{"compound": "the reaction CH3N* → CH3* + N* on Si-terminated Mo3Si(110)", "method": "r2SCAN+rVV10//rev-vdW-DF2", "remark": "the same calculation in rev-vdW-DF2 missed its lab check", "activation barrier relative to the adsorbed reactant [eV]": 1.91}
{"compound": "reaction Ti(CH3)2Cp2* → Ti(cyclo[CCHCHCHCH])(CH3)2(Cp)* + H* on Al-terminated Al3Ti(110)", "method": "r2SCAN+rVV10//rev-vdW-DF2", "remark": "the same calculation in rev-vdW-DF2 missed its lab check; it probably has a faster way to split", "activation barrier relative to the adsorbed reactant [eV]": 1.27, "ETS relative to the gas-phase reactant [eV]": 0.59}
{"compound": "elementary step H2O* → OH* + H* on O-covered Mo(110) with 15.2 preadsorbed O atoms per nm²", "system": "1.12 nm² cell", "method": "r2SCAN+rVV10//rev-vdW-DF2", "remark": "the same calculation in rev-vdW-DF2 missed its lab check on clean surfaces' barriers; the surface itself rearranges; the barrier may be too high, as the path starts above the reactants' lowest state; the layer rearranges into a higher form than its reference, and a lower one may exist", "activation barrier relative to the adsorbed reactant [eV]": 4.42, "reverse activation barrier from the separately adsorbed products [eV]": 3.41}
{"compound": "reaction Al(C2H5)2(Cp)* → Al(C2H5)2* + (Cp)* on Al/Sc-terminated Al3Sc(111)", "method": "r2SCAN+rVV10//rev-vdW-DF2", "remark": "the same calculation in rev-vdW-DF2 missed its lab check", "activation barrier relative to the adsorbed reactant [eV]": 0.25, "ETS relative to the gas-phase reactant [eV]": -1.43}
{"compound": "reaction Al(acac)* → Al* + acac* on Al/Co-terminated CoAl(110)", "system": "acac: acetylacetonate", "method": "RPBE//rev-vdW-DF2", "activation barrier relative to the adsorbed reactant [eV]": 2.57}
{"compound": "CH2NH2* → CH2NH* + H* on Ir(111)", "method": "rev-vdW-DF2", "remark": "this method missed its lab check", "activation barrier relative to the adsorbed reactant [eV]": 1.26}
{"compound": "surface dissociation step C2H6* + * → C2H5* + H* on Si/Ti-terminated Ti5Si3(0001)", "method": "rev-vdW-DF2", "remark": "this method missed its lab check; the program warned about an electronic state", "activation barrier relative to the adsorbed reactant [eV]": 0.31, "ETS relative to the gas-phase reactant [eV]": -0.06}
{"compound": "SiH3Cl* → SiH2Cl* + H* on Si-terminated C54-TiSi2(111) (8.8 preadsorbed Si/nm²)", "system": "1.36 nm² cell", "method": "r2SCAN+rVV10//rev-vdW-DF2", "remark": "the same calculation in rev-vdW-DF2 missed its lab check on clean surfaces' barriers", "activation barrier relative to the adsorbed reactant [eV]": 0.92, "reverse activation barrier from the separately adsorbed products [eV]": 1.61, "ETS relative to the gas-phase reactant [eV]": 0.61}
{"compound": "reaction CH3* → CH2* + H* on Al-terminated RuAl(100) precovered with 7.4 CH3 per nm²", "system": "1.07 nm² cell", "method": "RPBE//rev-vdW-DF2", "remark": "the layer rearranges into a higher form than its reference, and a lower one may exist", "activation barrier relative to the adsorbed reactant [eV]": 1.58}
{"compound": "surface dissociation step Al(CH3)2ClF* + * → Al(CH3)2Cl* + F* on Al/Ir-terminated IrAl(110)", "method": "rev-vdW-DF2", "remark": "this method missed its lab check", "activation barrier relative to the adsorbed reactant [eV]": 1.03}
{"compound": "surface reaction Ir(CH2CHCH2)2(CH2CHCH)(a) → Ir(CH2CHCH2)2(a) + CH2CHCH(a) over Si-terminated IrSi(011) (axes b < a < c)", "method": "rev-vdW-DF2", "remark": "this method missed its lab check", "activation barrier relative to the adsorbed reactant [eV]": 0.85}
{"compound": "elementary step SiI3N(C(CH3)(NCH(CH3)2))(CH(CH3)2)* → SiI2N(C(CH3)(NCH(CH3)2))(CH(CH3)2)* + I* over NiSi2(111) with Si termination", "method": "optB88-vdW//rev-vdW-DF2", "remark": "the same calculation in rev-vdW-DF2 missed its lab check; a lower, chelated state may have been missed; the barrier may be too low, as DFT didn't follow the whole path", "activation barrier relative to the adsorbed reactant [eV]": 0.25}